SrK2I2Cl2 (I4/mmm)
functional: HSE06
calculated band gap: 4.76 eV

InRuHf2 (P4/mmm)
functional: r2SCAN
real part of the dielectric function at 633 nm: 4.7
dielectric loss factor ε″ at 633 nm wavelength: 28